Simulation summary

optB88-vdW gives Li2SnPbSe3 (space group Cm) an effective mass of electrons of 0.22 m0.

r2SCAN+D3(BJ) predicts that cubic Cd3Te2Cl2 (space group I2_13) has an effective mass of electrons of 0.20 m0.

rMGGAC gives MgZn3STe3 (space group Pm) an effective mass of electrons of 0.24 m0.

DFT (r2SCAN) predicts that rhombohedral NiZrF6 (space group R-3) (remark: doubtful) has an effective mass of electrons of 1.79 m0.

TASK predicts that CsPbGaCl6 (space group P312) (remark: doubtful) has an effective mass of electrons of 2.91 m0.

hybrid DFT (HSE06) predicts that tetragonal Zn6SeTe5 (space group P-4m2) has an effective mass of electrons of 0.13 m0.

TASK predicts that trigonal ScAgSe2 (space group P3m1) has an effective mass of electrons of 0.96 m0.

GFN1-xTB (tight binding) predicts that tetragonal Ag2MgI4 (space group P-42m) (remark: doubtful) has an effective mass of electrons of 0.43 m0.

DFT (PBEsol) predicts that tetragonal Li2YGaTe4 (space group I-4) has an effective mass of electrons of 0.57 m0.

LAK predicts that orthorhombic ScYN2 (space group Pmmm) (remark: doubtful) has an effective mass of electrons of 0.24 m0.

HISS+SOC gives monoclinic AgHgInS3 (space group Cm) an effective mass of electrons of 0.15 m0.

AM05 gives orthorhombic TeSeO4 (space group C222_1) (remark: doubtful) an effective mass of electrons of 2.06 m0.

DFT (LDA) predicts that orthorhombic Zn2CdSe2Te (space group Cmc2_1) has an effective mass of electrons of 0.08 m0.

DFT (r2SCAN) predicts that monoclinic Sr2As2O2Te3 (space group C2/m) has an effective mass of electrons of 0.32 m0.

DFT (PBEsol) predicts that MgCdZn3S5 (space group R3m) has an effective mass of electrons of 0.18 m0.

r2SCAN+D4 gives orthorhombic BaAl2Se4 (space group Ama2) an effective mass of electrons of 0.77 m0.

SG4 gives triclinic RbTl3Si2Se6 (space group P1) (remark: doubtful) an effective mass of electrons of 0.52 m0.

hybrid DFT (HSE06) gives CsIrSe2 (space group P63/mmc) an effective mass of electrons of 0.32 m0.

r2SCAN+D3(BJ) gives monoclinic C4BiSbO6 (space group Cm) (remark: doubtful: two programs disagree under rVV10) an effective mass of electrons of 1.67 m0.

mBEEF predicts that tetragonal InB3N4 (space group P-4m2) has an effective mass of electrons of 0.57 m0.

HSE12s predicts that rhombohedral BaAuH3 (space group R3m) has an effective mass of electrons of 0.32 m0.

rVV10 gives rhombohedral ordered MoS0.5Se0.5Te (space group R3m) an effective mass of electrons of 0.95 m0.

hybrid DFT (HSE06) predicts that monoclinic ordered Hg0.5Zn0.5Te0.25S0.75 (space group Cm) has an effective mass of electrons of 0.10 m0.

r2SCAN+D4 gives monoclinic RbKAuSb (space group P2_1/m) an effective mass of electrons of 0.38 m0.

TPSS predicts that CsMg4As3 (space group P4/mmm) has an effective mass of electrons of 0.34 m0.

DFT (PBEsol) predicts that orthorhombic CaLuNO (space group Pmma) has an effective mass of electrons of 0.34 m0.

DFT (PBEsol) predicts that monoclinic Ca3Hf2ZrN6 (space group C2/m) (remark: doubtful) has an effective mass of electrons of 0.24 m0.

DFT (PBEsol) predicts that tetragonal FrTl2NbSe4 (space group I-42m) has an effective mass of electrons of 0.95 m0.

rMS-RPBEl predicts that monoclinic ordered CaAl1.5In0.5O4 (space group Pm) has an effective mass of electrons of 0.41 m0.

OFR2 gives orthorhombic Cu2ZnSiS2Se2 (space group Fmm2) an effective mass of electrons of 0.16 m0.

DFT (LDA) gives rhombohedral ordered In0.2Ga0.8P0.4As0.6 (space group R3m) an effective mass of electrons of 0.03 m0.

DFT (PBEsol) predicts that trigonal SrVZnF6 (space group P312) has an effective mass of electrons of 0.56 m0.